First-principles data

When ScGa3 on GaAs(001) is calculated with r2SCAN with HSE06 band edges (remark: this method failed its lab check), the Schottky barrier height for electrons is 0.15 eV and the Schottky barrier height for holes is 1.08 eV.

When O in place of C at the interface of TiC(111) on 4H-SiC(000-1) (0.76×10¹⁴ per cm²) is calculated with DFT (r2SCAN) (remark: an idealized interface; this method failed its lab check on Si and Ge), the ΔE<sub>seg</sub> from 4H-SiC is -3.77 eV, the E<sub>seg</sub> (relative to bulk TiC) is 1.38 eV and the electron Schottky barrier height shift, doped minus undoped is 0.00 eV.

When ZrGe on a GaAs(100) substrate is calculated with r2SCAN with HSE06 band edges (remark: this method failed its lab check), the Schottky barrier height for electrons is 0.74 eV and the Schottky barrier height for holes is 0.49 eV.

We ran r2SCAN+rVV10 on the interface between V(110) and ZrO<sub>2</sub>(001) (baddeleyite type) and found that its equilibrium interface separation d<sub>eq</sub> is 1.23 Å.

When the chalcopyrite AgInTe<sub>2</sub>(001)/tetragonal CaO<sub>2</sub>(001) interface is calculated with r2SCAN+rVV10, the ideal work of separation (W<sub>sep</sub>) is 0.72 J m⁻², the minimum distance across the interface d<sub>min</sub> is 2.12 Å and the interfacial dipole energy is 1.25 eV.

When P63/mmc AuSn(0001) on Pm-3m TbMg(110) is calculated with r2SCAN+rVV10, the ideal work of separation (W<sub>sep</sub>) is 2.55 J m⁻², the minimum distance across the interface d<sub>min</sub> is 2.55 Å and the work function of AuSn minus that of TbMg is 0.44 eV.

When bilayer MgI2 is calculated with r2SCAN+rVV10 (remark: this method failed a lab check: normal stiffness), the k<sub>n</sub> is 32.5 GPa/nm.

We ran a dielectric-dependent hybrid with spin–orbit coupling on BaZr0.5Sn0.5O3/BaSnO3 on LaInO3(001) and found that its VBO (BaZr<sub>0.5</sub>Sn<sub>0.5</sub>O<sub>3</sub> − BaSnO<sub>3</sub>) is -0.024 eV, its calculated E<sub>g</sub>(BaZr<sub>0.5</sub>Sn<sub>0.5</sub>O<sub>3</sub>) is 6.595 eV and its calculated E<sub>g</sub>(BaSnO<sub>3</sub>) is 3.041 eV.

When P4/nmm BaHI(001) on Fm-3m MgO(100) is calculated with r2SCAN+rVV10 with HSE06 band edges, the VBO (BaHI − MgO) is 0.24 eV and the CBO (BaHI − MgO) is -2.96 eV.

When the Ge/Si<sub>0.1875</sub>Ge<sub>0.8125</sub> heterojunction (substrate: Si<sub>0.1875</sub>Ge<sub>0.8125</sub>(001)) is calculated with HSE06 with spin–orbit coupling, the CBO (Si<sub>0.1875</sub>Ge<sub>0.8125</sub> − Ge) is 0.023 eV, the VBO (Ge − Si<sub>0.1875</sub>Ge<sub>0.8125</sub>) is 0.193 eV, the calculated E<sub>g</sub>(Ge) is 0.710 eV and the calculated E<sub>g</sub>(Si<sub>0.1875</sub>Ge<sub>0.8125</sub>) is 0.926 eV.

When MoIr<sub>3</sub> on a F-terminated diamond(100) substrate is calculated with r2SCAN with HSE06 band edges (remark: this method failed its lab check), the Schottky barrier height for electrons is 1.55 eV and the Schottky barrier height for holes is 3.74 eV.

We ran r2SCAN+rVV10 with HSE06 band edges on tetragonal CsN<sub>3</sub>(101) contacted by orthorhombic WP<sub>2</sub>(010) (remark: this method failed a lab check: a barrier's change between two metals on one substrate) and found that its Schottky barrier height for electrons is 2.95 eV and its Schottky barrier height for holes is 2.46 eV.

When P63/mmc InSe(0001) on P2/c MgWO4(010) is calculated with r2SCAN+rVV10 with HSE06 band edges, the VBO (InSe − MgWO<sub>4</sub>) is 2.29 eV and the CBO (InSe − MgWO<sub>4</sub>) is -1.40 eV.

We ran r2SCAN+rVV10 with dielectric-dependent hybrid r2SCAN band edges on a film of tetragonal AlGaAs<sub>2</sub>(001) [zincblende (100)] on cubic CuBr(100), lattice match 2 (remark: not checked against measurements) and found that its VBO (AlGaAs<sub>2</sub> − CuBr) is 0.21 eV and its CBO (AlGaAs<sub>2</sub> − CuBr) is -0.61 eV.

We ran a dielectric-dependent hybrid with spin–orbit coupling on the SrTiO<sub>3</sub>/Ca<sub>0.5</sub>Pb<sub>0.5</sub>Sn<sub>0.5</sub>Ti<sub>0.5</sub>O<sub>3</sub> heterojunction (substrate: Ca<sub>0.5</sub>Pb<sub>0.5</sub>Sn<sub>0.5</sub>Ti<sub>0.5</sub>O<sub>3</sub>(001)) (remark: this method failed a lab check: barrier for electrons) and found that its CBO (Ca<sub>0.5</sub>Pb<sub>0.5</sub>Sn<sub>0.5</sub>Ti<sub>0.5</sub>O<sub>3</sub> − SrTiO<sub>3</sub>) is 0.857 eV.

When YRh5 on 3C-SiC(001) is calculated with r2SCAN with HSE06 band edges (remark: this method failed its lab check), the Schottky barrier height for electrons is 0.65 eV and the Schottky barrier height for holes is 1.57 eV.

We ran r2SCAN+rVV10 with HSE06 band edges on a film of zinc-blende BN(100) on monoclinic BiVO<sub>4</sub>(010) and found that its VBO (BN − BiVO<sub>4</sub>) is 0.23 eV and its CBO (BN − BiVO<sub>4</sub>) is 2.88 eV.

We ran r2SCAN+rVV10 with dielectric-dependent hybrid r2SCAN band edges on I-42d AgGaS2(110) on I-42d ZnSiAs2(110), fit 2 (remark: this method missed its lab check) and found that its VBO (AgGaS<sub>2</sub> − ZnSiAs<sub>2</sub>) is -1.02 eV and its CBO (AgGaS<sub>2</sub> − ZnSiAs<sub>2</sub>) is -0.14 eV.

When the γ-Sr<sub>2</sub>GeSe<sub>4</sub>(100)/orthorhombic MoO<sub>3</sub>(100) interface is calculated with r2SCAN+rVV10, the ideal work of separation (W<sub>sep</sub>) is 0.39 J m⁻², the minimum distance across the interface d<sub>min</sub> is 2.58 Å and the interfacial dipole energy is -1.66 eV.

We ran r2SCAN+rVV10 on Fm-3m Co(111) on P6/mmm YGa2(0001) and found that its ideal work of separation (W<sub>sep</sub>) is 3.39 J m⁻², its minimum distance across the interface d<sub>min</sub> is 2.55 Å and its work function of Co minus that of YGa<sub>2</sub> is 0.94 eV.

When the β-Al<sub>0.25</sub>In<sub>0.25</sub>Ga<sub>1.5</sub>O<sub>3</sub>/β-Al<sub>0.75</sub>Ga<sub>1.25</sub>O<sub>3</sub> heterojunction (substrate: β-Ga<sub>2</sub>O<sub>3</sub>(−201)) is calculated with a dielectric-dependent hybrid with spin–orbit coupling (remark: this method failed a lab check: barrier for holes), the VBO (β-Al<sub>0.25</sub>In<sub>0.25</sub>Ga<sub>1.5</sub>O<sub>3</sub> − β-Al<sub>0.75</sub>Ga<sub>1.25</sub>O<sub>3</sub>) is 0.223 eV.

When the hexagonal Zr(0001)/half-Heusler YPtSb(100) interface is calculated with r2SCAN+rVV10 (remark: this method failed a lab check: work of separation), the ideal work of separation (W<sub>sep</sub>) is 2.51 J m⁻².

We ran r2SCAN+rVV10 on the hexagonal AuSn(10-11)/tetragonal CaO<sub>2</sub>(001) interface (remark: this method failed a lab check: work of separation) and found that its ideal work of separation (W<sub>sep</sub>) is 1.64 J m⁻².

When trigonal PtSe2(0001) on tetragonal Cu2ZnGeS4(110) is calculated with r2SCAN+rVV10 with HSE06 band edges (remark: this method failed a lab check: a barrier's change between two metals on one substrate), the Schottky barrier height for electrons is 0.75 eV and the Schottky barrier height for holes is 0.91 eV.

We ran r2SCAN+rVV10 on the orthorhombic Pd<sub>3</sub>B(010)/rhombohedral Bi<sub>3</sub>Se<sub>4</sub>(0001) interface and found that its ideal work of separation (W<sub>sep</sub>) is 1.74 J m⁻², its minimum distance across the interface d<sub>min</sub> is 2.51 Å and its work function of Pd<sub>3</sub>B minus that of Bi<sub>3</sub>Se<sub>4</sub> is -0.29 eV.

We ran r2SCAN with HSE06 band edges on La<sub>4</sub>Rh<sub>3</sub> on a GaAs(100) substrate (remark: this method failed its lab check) and found that its Schottky barrier height for electrons is 0.28 eV and its Schottky barrier height for holes is 0.95 eV.

We ran r2SCAN+rVV10 with HSE06 band edges on rhombohedral Ca<sub>2</sub>AsI(10-14) contacted by face-centered cubic Al(100) (remark: this method failed a lab check: a barrier's change between two metals on one substrate) and found that its Schottky barrier height for electrons is 0.79 eV and its Schottky barrier height for holes is 1.31 eV.

We ran r2SCAN with HSE06 band edges on Yb on a CdSe(10-10) substrate (remark: this method failed a lab check: a barrier's change between two contacts on one III–V crystal; this method failed a lab check: a barrier's change between two nitrides or other such compounds on Si or Ge) and found that its Schottky barrier height for electrons is -0.54 eV and its Schottky barrier height for holes is 1.96 eV.

When the monoclinic Al<sub>2</sub>O<sub>3</sub>(100)/chalcopyrite CuAlTe<sub>2</sub>(103) interface is calculated with r2SCAN+rVV10, the ideal work of separation (W<sub>sep</sub>) is 0.35 J m⁻², the minimum distance across the interface d<sub>min</sub> is 1.87 Å and the interfacial dipole energy is -1.07 eV.

We ran r2SCAN+rVV10 on the tetragonal Pd<sub>4</sub>Se(100)/cubic LaMg(110) interface and found that its ideal work of separation (W<sub>sep</sub>) is 4.10 J m⁻², its minimum distance across the interface d<sub>min</sub> is 2.53 Å and its work function of Pd<sub>4</sub>Se minus that of LaMg is 1.79 eV.

We ran r2SCAN+rVV10 with HSE06 band edges on a film of rhombohedral RbIO<sub>3</sub>(11-20) on tetragonal BaTiO<sub>3</sub>(110) and found that its VBO (RbIO<sub>3</sub> − BaTiO<sub>3</sub>) is 0.10 eV and its CBO (RbIO<sub>3</sub> − BaTiO<sub>3</sub>) is 0.40 eV.

We ran dielectric-dependent PBE0 on a-GaNdO<sub>3</sub> on Si (remark: a learned potential made the glass; this method failed its lab check; 4f levels left out) and found that its calculated forbidden gap width of the dielectric is 5.162 eV.